Computed values

r²SCAN+rVV10 predicts that Na3AcSb2Se6 (C2/m) has a volume per atom of 26.9 Å³ per atom.
r2SCAN predicts that La3Ir2In4 (P-6) has a computed energy band gap of 0.00 eV.